Task: estimate the optB88-vdW//r²SCAN+rVV10 result for the reaction O-H* + Ge2H6 → O-GeH3* + GeH4 on amorphous SiO2 film surface with an areal OH density of 4.1/nm² (simulation cell cross-section 1.45 nm²) (remark: r2SCAN+rVV10 missed its lab check on barriers; one patch of a glass that a learned potential made; the slab has a lower form).
Answer: activation barrier (from the adsorbed state) 2.07 eV and transition-state energy (relative to the separated reactants) 1.34 eV

Task: estimate the ωB97M-V//r²SCAN+rVV10 result for the etch step (*Si)2(*SiH)SiF + HF(g) + HF(g) → (*Si)(*SiH)SiF2 + *SiH + HF(g) (HF breaking the Si-Si back bond, with a second HF as the proton's relay) on silicon (100)-(2×1) with a single hydrogen on each dimer atom (1.18 nm^2 surface supercell) (remark: r2SCAN+rVV10 missed its lab check on barriers).
Answer: activation barrier (from the adsorbed state) 1.49 eV, transition-state energy (relative to the separated reactants) 0.75 eV and reverse barrier (from an intermediate) 1.95 eV